Computed values

HSE06 on r2SCAN geometries predicts that an O atom (bonded to 1 In and 3 Zn at 2.03 to 2.21 Å) in amorphous 2:1:3 indium-gallium-zinc oxide (defect-free, quenched sample 5) (remark: such values missed their lab check; a learned potential made the glass) has a NQCC C_Q for ¹⁷O of -3.03 MHz. DFT-r2SCAN predicts that an O atom (bonded to 2 In and 1 Ga; 2.39 Å from the defect) at interstitial H (charge -1; as H on metal; nearest metals Ga at 1.8 Å, In at 2.0 Å, In at 2.7 Å, Ga at 3.2 Å and In at 3.4 Å) in amorphous ternary oxide containing indium and gallium in a mole ratio of 1 to 2 (remark: such values missed their lab check; a learned potential made the glass; usually not the lowest form at this charge) has a NQCC C_Q for ¹⁷O of 4.21 MHz and an EFG asymmetry parameter η of 0.66. DFT-r2SCAN predicts that an O atom (bonded to 3 In and 1 Ga at 1.84 to 2.26 Å) in amorphous ternary oxide containing indium and gallium in a mole ratio of 2 to 1 (defect-free, quenched sample 3) (remark: such values missed their lab check; a learned potential made the glass) has a NQCC C_Q for ¹⁷O of 2.43 MHz and an EFG asymmetry parameter η of 0.76. HSE06 on r2SCAN geometries predicts that an O atom (bonded to 1 In and 3 Ga; 3.72 Å from the defect) at interstitial H (charge -1; as a hydroxyl; nearest metals Ga at 2.5 Å, Ga at 2.5 Å, Ga at 2.7 Å, Ga at 2.9 Å and Zn at 2.9 Å) in amorphous 1:4:1 indium-gallium-zinc oxide (remark: such values missed their lab check; a learned potential made the glass; metals trap two of the electrons, and in HSE06 such forms are almost never as stable as charge +1; includes a lasting rearrangement of the glass) has a NQCC C_Q for ¹⁷O of 2.03 MHz. LAK on r2SCAN geometries predicts that an O atom (bonded to 4 In; to 3 In without the defect; 3.82 Å from the defect) at interstitial H (charge -1; as a hydroxyl; nearest metals Zn at 2.6 Å, Zn at 2.6 Å, In at 2.7 Å, In at 2.7 Å and Zn at 3.0 Å) in amorphous In-Zn oxide (In:Zn = 1:1) (remark: such values missed their lab check; a learned potential made the glass; it may ionize in a larger cell; metals trap two of the electrons, and in HSE06 such forms are almost never as stable as charge +1; includes a lasting rearrangement of the glass) has a NQCC C_Q for ¹⁷O of 3.90 MHz. HSE06 on r2SCAN geometries predicts that an O atom (bonded to 1 Ga and 2 Zn; 1.84 Å from the defect) at interstitial H (charge -1; as a hydroxyl; nearest metals Ga at 2.3 Å, In at 2.8 Å, In at 2.8 Å, In at 2.9 Å and Ga at 2.9 Å) in amorphous In-Ga-Zn oxide (In:Ga:Zn = 2:3:1) (remark: such values missed their lab check; a learned potential made the glass; metals trap two of the electrons, and in HSE06 such forms are almost never as stable as charge +1; includes a lasting rearrangement of the glass) has a NQCC C_Q for ¹⁷O of 5.07 MHz. HSE06 on r2SCAN geometries gives an O atom (neighbours Ga at 1.85 Å (which has 5 O), Ga at 1.92 Å (4 O), Ga at 1.96 Å (4 O); 2.35 Å from the defect) at an O vacancy holding one H (charge -1; as H on metal; the missing O was bonded to 3 Ga; nearest metals Ga at 1.5 Å, Ga at 1.7 Å, Ga at 2.0 Å, Ga at 3.1 Å and Ga at 3.3 Å) in amorphous Ga2O3 (remark: such values missed their lab check; a learned potential made the glass; metals trap two of the electrons) a NQCC C_Q for ¹⁷O of 5.75 MHz and an EFG asymmetry parameter η of 0.43. HSE06 on r2SCAN geometries gives an O atom (bonded to 2 In and 1 Ga; 2.47 Å from the defect) at an O vacancy with one H 2.5 Å away (charge -1; as H on metal; the missing O was bonded to 3 In; the metals nearest to the vacant site are In at 1.9 Å, In at 2.2 Å, In at 2.4 Å, In at 2.5 Å and Ga at 3.6 Å) in amorphous 5:1:6 indium-gallium-zinc oxide (remark: such values missed their lab check; a learned potential made the glass; it may ionize in a larger cell; metals trap two of the electrons, and in HSE06 such forms are almost never as stable as charge +1; includes a lasting rearrangement of the glass) a NQCC C_Q for ¹⁷O of 5.41 MHz. DFT-r2SCAN predicts that an O atom (bonded to 2 In, 1 Ga and 1 Zn; 3.27 Å from the defect) at interstitial H (charge -1; as H on metal; nearest metals In at 1.8 Å, In at 2.7 Å, Zn at 2.8 Å, Zn at 2.9 Å and Zn at 3.5 Å) in amorphous In-Ga-Zn oxide (In:Ga:Zn = 2:1:1) (remark: such values missed their lab check; a learned potential made the glass; usually not the lowest form at this charge) has a NQCC C_Q for ¹⁷O of 1.29 MHz and an EFG asymmetry parameter η of 0.24. DFT-r2SCAN gives an O atom (bonded to 2 In and 1 Ga at 1.83 to 2.36 Å) in amorphous ternary oxide containing indium and gallium in a mole ratio of 1 to 1 (defect-free, quenched sample 8) (remark: such values missed their lab check; a learned potential made the glass) a NQCC C_Q for ¹⁷O of 5.55 MHz and an EFG asymmetry parameter η of 0.29. HSE06 on r2SCAN geometries predicts that an O atom (of a hydroxyl; neighbours Zn at 1.94 Å (which has 4 O), In at 2.02 Å (4 O); H at 1.025 Å; 1.02 Å from the defect) at an O vacancy holding two H (charge +2; as one H on metal and a hydroxyl; the missing O was bonded to 2 In and 2 Zn; nearest metals Zn at 1.9 Å, Zn at 1.9 Å, In at 2.6 Å, In at 2.9 Å and Zn at 3.3 Å) in amorphous ternary oxide containing indium and zinc in a mole ratio of 1 to 5 (remark: such values missed their lab check; a learned potential made the glass) has a NQCC C_Q for ¹⁷O of 7.27 MHz and an EFG asymmetry parameter η of 0.29. LAK on r2SCAN geometries gives an O atom (bonded to 1 Ga and 3 Zn; 3.88 Å from the defect) at interstitial H (charge -1; as a hydroxyl; nearest metals Zn at 2.4 Å, Ga at 2.6 Å, Zn at 2.6 Å, Ga at 2.7 Å and Zn at 2.8 Å) in amorphous 1:1:4 indium-gallium-zinc oxide (remark: such values missed their lab check; a learned potential made the glass; the structure isn't a minimum in HSE06; it may ionize in a larger cell; metals trap two of the electrons, and in HSE06 such forms are almost never as stable as charge +1; includes a lasting rearrangement of the glass) a NQCC C_Q for ¹⁷O of -2.20 MHz. LAK on r2SCAN geometries gives an O atom (bonded to 3 Ga; 3.42 Å from the defect) at interstitial H (charge -1; as a hydroxyl; nearest metals In at 2.5 Å, Ga at 2.6 Å, Ga at 2.6 Å, In at 3.0 Å and Ga at 3.2 Å) in amorphous In-Ga oxide (In:Ga = 1:5) (remark: such values missed their lab check; a learned potential made the glass; metals trap two of the electrons, and in HSE06 such forms are almost never as stable as charge +1) a NQCC C_Q for ¹⁷O of 5.12 MHz. LAK on r2SCAN geometries predicts that an O atom (bonded to 1 Ga and 3 Zn; 3.30 Å from the defect) at an O vacancy (charge +2; the missing O was bonded to 3 Zn; nearest metals Zn at 1.8 Å, Zn at 1.9 Å, Ga at 3.0 Å, Ga at 3.1 Å and Ga at 3.2 Å) in amorphous ternary oxide containing gallium and zinc in a mole ratio of 1 to 2 (remark: such values missed their lab check; a learned potential made the glass; includes a lasting rearrangement of the glass) has a NQCC C_Q for ¹⁷O of -1.88 MHz. HSE06 on r2SCAN geometries gives an O atom (bonded to 2 Ga and 1 Zn; 3.38 Å from the defect) at interstitial H (charge -1; as H on metal; nearest metals Zn at 1.7 Å, Ga at 1.7 Å, Zn at 2.6 Å, Ga at 3.2 Å and In at 3.3 Å) in amorphous In-Ga-Zn oxide (In:Ga:Zn = 1:1:2) (remark: such values missed their lab check; a learned potential made the glass; usually not the lowest form at this charge; includes a lasting rearrangement of the glass) a NQCC C_Q for ¹⁷O of 4.00 MHz. HSE06 on r2SCAN geometries predicts that an O atom (bonded to 2 In and 3 Zn; 3.89 Å from the defect) at interstitial H (charge -1; as a hydroxyl; nearest metals Zn at 2.7 Å, In at 2.7 Å, Zn at 2.8 Å, Zn at 3.1 Å and Zn at 3.1 Å) in amorphous ternary oxide containing indium and zinc in a mole ratio of 1 to 2 (remark: such values missed their lab check; a learned potential made the glass; it may ionize in a larger cell; metals trap two of the electrons, and in HSE06 such forms are almost never as stable as charge +1; includes a lasting rearrangement of the glass) has a NQCC C_Q for ¹⁷O of -2.35 MHz. DFT-r2SCAN predicts that an O atom (bonded to 1 In and 3 Zn; 2.90 Å from the defect) at an O vacancy holding one H (charge +1; as H on metal; the missing O was bonded to 1 In and 3 Zn; nearest metals Zn at 2.0 Å, Zn at 2.1 Å, In at 2.4 Å, Zn at 2.8 Å and Zn at 3.4 Å) in amorphous In-Zn oxide (In:Zn = 1:3) (remark: such values missed their lab check; a learned potential made the glass) has a NQCC C_Q for ¹⁷O of 0.80 MHz and an EFG asymmetry parameter η of 0.64. LAK on r2SCAN geometries gives an O atom (bonded to 2 In and 1 Ga; 3.45 Å from the defect) at an O vacancy (charge 0; the missing O was bonded to 4 In; nearest metals In at 1.5 Å, In at 1.9 Å, In at 2.4 Å, In at 2.6 Å and In at 3.7 Å) in amorphous In-Ga-Zn oxide (In:Ga:Zn = 10:1:1) (remark: such values missed their lab check; a learned potential made the glass; includes a lasting rearrangement of the glass; the sign means little, as η is near 1) a NQCC C_Q for ¹⁷O of 3.60 MHz. LAK on r2SCAN geometries predicts that an O atom (bonded to 1 In and 2 Ga; 3.95 Å from the defect) at an O vacancy with one H 2.2 Å away (charge -1; as H on metal; the missing O was bonded to 4 In; the metals nearest to the vacant site are In at 1.8 Å, In at 2.0 Å, In at 2.4 Å, In at 2.6 Å and In at 3.7 Å) in amorphous 3:1:1 indium-gallium-zinc oxide (remark: such values missed their lab check; a learned potential made the glass; it may ionize in a larger cell; metals trap two of the electrons, and in HSE06 such forms are almost never as stable as charge +1) has a NQCC C_Q for ¹⁷O of 4.70 MHz. HSE06 on r2SCAN geometries predicts that an O atom (bonded to 3 Ga and 1 Zn; 2.68 Å from the defect) at interstitial H (charge -1; as H on metal; nearest metals Ga at 1.6 Å, Ga at 1.7 Å, Ga at 2.8 Å, Ga at 3.0 Å and Ga at 3.1 Å) in amorphous ternary oxide containing gallium and zinc in a mole ratio of 5 to 1 (remark: such values missed their lab check; a learned potential made the glass; usually not the lowest form at this charge) has a NQCC C_Q for ¹⁷O of -2.48 MHz. HSE06 on r2SCAN geometries predicts that an O atom (bonded to 3 Ga at 1.87 to 1.89 Å) in amorphous ternary oxide containing gallium and zinc in a mole ratio of 1 to 1 (defect-free, quenched sample 6) (remark: such values missed their lab check; a learned potential made the glass) has a NQCC C_Q for ¹⁷O of 5.52 MHz. DFT-r2SCAN gives an O atom (bonded to 3 In and 1 Zn; 2.27 Å from the defect) at an O vacancy holding one H (charge -1; as H on metal; the missing O was bonded to 3 In and 1 Zn; nearest metals In at 1.9 Å, In at 2.1 Å, In at 2.6 Å, Zn at 2.7 Å and In at 2.9 Å) in amorphous ternary oxide containing indium and zinc in a mole ratio of 2 to 1 (remark: such values missed their lab check; a learned potential made the glass; it may ionize in a larger cell; metals trap two of the electrons, and in HSE06 such forms are almost never as stable as charge +1) a NQCC C_Q for ¹⁷O of -3.92 MHz and an EFG asymmetry parameter η of 0.50. DFT-r2SCAN predicts that an O atom (bonded to 1 In and 2 Ga; 3.33 Å from the defect) at an O vacancy with one H 4.6 Å away (charge +1; as H on metal; the missing O was bonded to 1 In and 3 Zn; the metals nearest to the vacant site are Zn at 1.9 Å, Zn at 2.3 Å, In at 2.6 Å, Zn at 2.9 Å and Ga at 3.2 Å) in amorphous InGaZnO4 (cooled at 270 K/ps) (remark: such values missed their lab check; a learned potential made the glass; includes a lasting rearrangement of the glass) has a NQCC C_Q for ¹⁷O of 4.93 MHz and an EFG asymmetry parameter η of 0.73. LAK on r2SCAN geometries predicts that an O atom (bonded to 4 Zn; 3.65 Å from the defect) at interstitial H (charge +1; as a hydroxyl; nearest metals Zn at 2.5 Å, Zn at 2.6 Å, Zn at 2.6 Å, Zn at 2.7 Å and Zn at 2.7 Å) in amorphous ternary oxide containing gallium and zinc in a mole ratio of 1 to 5 (remark: such values missed their lab check; a learned potential made the glass; includes a lasting rearrangement of the glass) has a NQCC C_Q for ¹⁷O of -2.28 MHz. DFT-r2SCAN gives an O atom (bonded to 2 In and 1 Zn; 3.90 Å from the defect) at an O vacancy (charge 0; the missing O was bonded to 4 In; nearest metals In at 1.8 Å, In at 1.9 Å, In at 1.9 Å, In at 3.6 Å and In at 3.7 Å) in amorphous 5:1:3 indium-gallium-zinc oxide (remark: such values missed their lab check; a learned potential made the glass) a NQCC C_Q for ¹⁷O of 3.85 MHz and an EFG asymmetry parameter η of 0.31. DFT-r2SCAN predicts that an O atom (bonded to 3 In; 3.68 Å from the defect) at interstitial H (charge -1; as H on metal; nearest metals In at 1.9 Å, In at 1.9 Å, In at 2.3 Å, In at 3.0 Å and Zn at 3.6 Å) in amorphous ternary oxide containing indium and zinc in a mole ratio of 5 to 1 (remark: such values missed their lab check; a learned potential made the glass; usually not the lowest form at this charge) has a NQCC C_Q for ¹⁷O of 6.06 MHz and an EFG asymmetry parameter η of 0.24. LAK on r2SCAN geometries gives an O atom (bonded to 1 In, 1 Ga and 1 Zn; 3.90 Å from the defect) at an O vacancy holding one H (charge +1; as H on metal; the missing O was bonded to 2 Ga and 2 Zn; nearest metals Zn at 1.7 Å, Ga at 1.9 Å, Ga at 2.3 Å, Zn at 2.4 Å and Ga at 3.4 Å) in amorphous 1:3:2 indium-gallium-zinc oxide (remark: such values missed their lab check; a learned potential made the glass) a NQCC C_Q for ¹⁷O of 6.27 MHz. DFT-r2SCAN predicts that an O atom (bonded to 2 Ga and 1 Zn at 1.82 to 1.98 Å) (the lower in coupling of 2 such) in amorphous ternary oxide containing gallium and zinc in a mole ratio of 2 to 1 (defect-free, quenched sample 3) (remark: such values missed their lab check; a learned potential made the glass; the sign means little, as η is near 1) has a NQCC C_Q for ¹⁷O of -4.18 MHz and an EFG asymmetry parameter η of 0.95.